First-principles data

## NbIrZn (P-62m)
r2SCAN meta-GGA results
unscreened plasma energy of free electrons: 3.75 eV
least unscreened plasma energy over polarisations: 3.26 eV
lowest plasmon: 14.40 eV
sunlight absorbed by an opaque piece: 44 %
daylight through a 10 nm film: 14 %
width of hyperbolic range: 0.00 eV

## YbRhIn₄ (Pmma)
r2SCAN meta-GGA results
unscreened plasma energy of free electrons: 3.20 eV
least unscreened plasma energy over polarisations: 2.95 eV
lowest plasmon: 12.59 eV
plasmonic quality −ε1/ε2 at 633 nm: 0.07
sunlight absorbed by an opaque piece: 40 %
daylight through a 10 nm film: 14 %

## LaMg₂Ga₆ (P6/mmm)
r2SCAN meta-GGA results
unscreened plasma energy of free electrons: 3.94 eV
least unscreened plasma energy over polarisations: 3.21 eV
lowest plasmon: 13.43 eV
sunlight absorbed by an opaque piece: 41 %
daylight through a 10 nm film: 14 %
width of hyperbolic range: 0.00 eV

## Mn2RuIr (P4/mmm)
r2SCAN meta-GGA results
unscreened plasma energy of free electrons: 5.61 eV
least unscreened plasma energy over polarisations: 4.50 eV
sunlight absorbed by an opaque piece: 35 %
daylight through a 10 nm film: 8 %
width of hyperbolic range: 0.00 eV
mean interband ε2 from 800 to 2500 nm: 33

## HfTi₂TaN₄ (P2/m)
r2SCAN meta-GGA results
unscreened plasma energy of free electrons: 7.91 eV
least unscreened plasma energy over polarisations: 7.44 eV
lowest plasmon: 15.64 eV
plasmonic quality −ε1/ε2 at 633 nm: 4.3
sunlight absorbed by an opaque piece: 16 %
daylight through a 10 nm film: 56 %

## LaTc₄Ge₂ (Cmmm)
r2SCAN meta-GGA results
unscreened plasma energy of free electrons: 2.97 eV
least unscreened plasma energy over polarisations: 1.37 eV
lowest plasmon: 15.05 eV
sunlight absorbed by an opaque piece: 46 %
daylight through a 10 nm film: 15 %
width of hyperbolic range: 0.00 eV

## Pd4Pt2In (C2/m)
r2SCAN meta-GGA results
unscreened plasma energy of free electrons: 3.93 eV
least unscreened plasma energy over polarisations: 3.78 eV
plasmonic quality −ε1/ε2 at 633 nm: 0.72
sunlight absorbed by an opaque piece: 28 %
daylight through a 10 nm film: 23 %
width of hyperbolic range: 0.00 eV

## Ni2Ge (Pmmn)
r2SCAN meta-GGA results
unscreened plasma energy of free electrons: 4.19 eV
least unscreened plasma energy over polarisations: 3.13 eV
lowest plasmon: 18.97 eV
plasmonic quality −ε1/ε2 at 633 nm: 0.29
sunlight absorbed by an opaque piece: 43 %
daylight through a 10 nm film: 27 %

## Sr₂RhZn₃Sn₄ (P4̄m2)
r2SCAN meta-GGA results
unscreened plasma energy of free electrons: 4.96 eV
least unscreened plasma energy over polarisations: 3.04 eV
lowest plasmon: 12.35 eV
sunlight absorbed by an opaque piece: 38 %
daylight through a 10 nm film: 26 %
width of hyperbolic range: 0.00 eV

## BaIn₂Ga (Amm2)
r2SCAN meta-GGA results
unscreened plasma energy of free electrons: 3.66 eV
least unscreened plasma energy over polarisations: 3.25 eV
lowest plasmon: 10.36 eV
plasmonic quality −ε1/ε2 at 633 nm: 0.10
sunlight absorbed by an opaque piece: 35 %
daylight through a 10 nm film: 16 %

## Ba2AuAl4Si3 (P-4m2)
r2SCAN meta-GGA results
unscreened plasma energy of free electrons: 3.52 eV
least unscreened plasma energy over polarisations: 1.41 eV
lowest plasmon: 12.58 eV
plasmonic quality −ε1/ε2 at 633 nm: 0.03
sunlight absorbed by an opaque piece: 41 %
daylight through a 10 nm film: 23 %

## Nb₄Rh₅Ga (Pmmm)
r2SCAN meta-GGA results
unscreened plasma energy of free electrons: 5.61 eV
least unscreened plasma energy over polarisations: 3.80 eV
lowest plasmon: 12.68 eV
plasmonic quality −ε1/ε2 at 633 nm: 0.05
sunlight absorbed by an opaque piece: 35 %
daylight through a 10 nm film: 15 %

## Zr4AlSnN2 (P-6m2)
r2SCAN meta-GGA results
unscreened plasma energy of free electrons: 4.26 eV
least unscreened plasma energy over polarisations: 2.87 eV
lowest plasmon: 14.80 eV
sunlight absorbed by an opaque piece: 43 %
daylight through a 10 nm film: 21 %
width of hyperbolic range: 0.00 eV

## SrCa₂YRh (P4/mmm)
r2SCAN meta-GGA results
unscreened plasma energy of free electrons: 3.12 eV
lowest plasmon: 9.63 eV
plasmonic quality −ε1/ε2 at 633 nm: 0.30
sunlight absorbed by an opaque piece: 42 %
daylight through a 10 nm film: 40 %
width of hyperbolic range: 0.00 eV

## ordered Hf₀.₅Zr₀.₅Pd₃ (P6₃/mmc)
r2SCAN meta-GGA results
unscreened plasma energy of free electrons: 2.87 eV
least unscreened plasma energy over polarisations: 2.70 eV
lowest plasmon: 9.65 eV
sunlight absorbed by an opaque piece: 46 %
daylight through a 10 nm film: 10 %
width of hyperbolic range: 0.00 eV

## Mg2AgBi (P4/mmm)
r2SCAN meta-GGA results
unscreened plasma energy of free electrons: 7.40 eV
least unscreened plasma energy over polarisations: 6.80 eV
lowest plasmon: 11.69 eV
plasmonic quality −ε1/ε2 at 633 nm: 1.1
sunlight absorbed by an opaque piece: 21 %
daylight through a 10 nm film: 21 %

## LaAgIn (P6̄m2)
r2SCAN meta-GGA results
unscreened plasma energy of free electrons: 3.66 eV
least unscreened plasma energy over polarisations: 3.00 eV
lowest plasmon: 10.92 eV
plasmonic quality −ε1/ε2 at 633 nm: 0.23
sunlight absorbed by an opaque piece: 45 %
daylight through a 10 nm film: 28 %

## La₂Rh₅P₂ (P4/mmm)
r2SCAN meta-GGA results
unscreened plasma energy of free electrons: 3.30 eV
lowest plasmon: 12.54 eV
plasmonic quality −ε1/ε2 at 633 nm: 0.05
sunlight absorbed by an opaque piece: 43 %
daylight through a 10 nm film: 25 %
width of hyperbolic range: 0.00 eV

## NbIr₄Al₅ (P4/mmm)
r2SCAN meta-GGA results
unscreened plasma energy of free electrons: 4.24 eV
least unscreened plasma energy over polarisations: 4.11 eV
lowest plasmon: 23.07 eV
plasmonic quality −ε1/ε2 at 633 nm: 0.01
sunlight absorbed by an opaque piece: 46 %
daylight through a 10 nm film: 29 %

## L10 TiGa
r2SCAN meta-GGA results
unscreened plasma energy of free electrons: 5.06 eV
least unscreened plasma energy over polarisations: 4.42 eV
lowest plasmon: 15.91 eV
sunlight absorbed by an opaque piece: 47 %
daylight through a 10 nm film: 27 %
width of hyperbolic range: 0.00 eV

## ZnGa₄Al₂ (P2₁/m)
r2SCAN meta-GGA results
unscreened plasma energy of free electrons: 6.92 eV
least unscreened plasma energy over polarisations: 5.48 eV
lowest plasmon: 14.04 eV
plasmonic quality −ε1/ε2 at 633 nm: 1.5
sunlight absorbed by an opaque piece: 14 %
daylight through a 10 nm film: 8 %

## Ca₃Ni₆PtB₂ (R3̄m)
r2SCAN meta-GGA results
unscreened plasma energy of free electrons: 2.26 eV
least unscreened plasma energy over polarisations: 1.88 eV
lowest plasmon: 9.51 eV
plasmonic quality −ε1/ε2 at 633 nm: 0.37
sunlight absorbed by an opaque piece: 40 %
daylight through a 10 nm film: 30 %

## Au2PoS (Cm)
r²SCAN+rVV10 results
unscreened plasma energy of free electrons: 1.90 eV
least unscreened plasma energy over polarisations: 1.17 eV
lowest plasmon: 11.34 eV
interband onset: 0.90 eV
sunlight absorbed by an opaque piece: 53 %
daylight through a 10 nm film: 26 %

## La₄Ag₃Ga₂ (P3̄m1)
r2SCAN meta-GGA results
unscreened plasma energy of free electrons: 2.65 eV
least unscreened plasma energy over polarisations: 2.44 eV
lowest plasmon: 11.35 eV
plasmonic quality −ε1/ε2 at 633 nm: 0.40
sunlight absorbed by an opaque piece: 39 %
daylight through a 10 nm film: 27 %

## ScMgNiIr (F4̄3m)
r2SCAN meta-GGA results
unscreened plasma energy of free electrons: 4.02 eV
lowest plasmon: 13.46 eV
plasmonic quality −ε1/ε2 at 633 nm: 0.77
sunlight absorbed by an opaque piece: 36 %
daylight through a 10 nm film: 40 %
mean interband ε2 from 800 to 2500 nm: 54

## WMoRhPt (Pmmm)
r2SCAN meta-GGA results
unscreened plasma energy of free electrons: 6.31 eV
least unscreened plasma energy over polarisations: 5.21 eV
lowest plasmon: 13.60 eV
plasmonic quality −ε1/ε2 at 633 nm: 0.02
sunlight absorbed by an opaque piece: 34 %
daylight through a 10 nm film: 11 %

## PtAg4Au (C2/m)
r2SCAN meta-GGA results
unscreened plasma energy of free electrons: 6.79 eV
least unscreened plasma energy over polarisations: 6.17 eV
plasmonic quality −ε1/ε2 at 633 nm: 0.79
sunlight absorbed by an opaque piece: 29 %
daylight through a 10 nm film: 35 %
width of hyperbolic range: 0.00 eV

## Yb2Cu4As3 (P-62m)
r2SCAN meta-GGA results
unscreened plasma energy of free electrons: 1.82 eV
least unscreened plasma energy over polarisations: 1.43 eV
lowest plasmon: 15.90 eV
sunlight absorbed by an opaque piece: 58 %
daylight through a 10 nm film: 31 %
width of hyperbolic range: 0.00 eV

## Co₂AuZn₃ (Cmmm)
r2SCAN meta-GGA results
unscreened plasma energy of free electrons: 5.98 eV
least unscreened plasma energy over polarisations: 5.78 eV
lowest plasmon: 12.70 eV
sunlight absorbed by an opaque piece: 39 %
daylight through a 10 nm film: 24 %
width of hyperbolic range: 0.00 eV

## NiCu3 (Cmmm)
r2SCAN meta-GGA results
unscreened plasma energy of free electrons: 6.05 eV
least unscreened plasma energy over polarisations: 5.95 eV
lowest plasmon: 10.58 eV
plasmonic quality −ε1/ε2 at 633 nm: 0.72
sunlight absorbed by an opaque piece: 30 %
daylight through a 10 nm film: 26 %

## Ni2PtGe4 (R-3m)
r2SCAN meta-GGA results
unscreened plasma energy of free electrons: 6.30 eV
least unscreened plasma energy over polarisations: 4.81 eV
lowest plasmon: 17.92 eV
plasmonic quality −ε1/ε2 at 633 nm: 0.07
sunlight absorbed by an opaque piece: 38 %
daylight through a 10 nm film: 25 %

## Ba₂AuS₃ (Immm)
r²SCAN+rVV10 results
unscreened plasma energy of free electrons: 2.93 eV
least unscreened plasma energy over polarisations: 0.28 eV
lowest plasmon: 1.94 eV
interband onset: 1.77 eV
width of clear window above plasmon: 0.00 eV
sunlight absorbed by an opaque piece: 69 %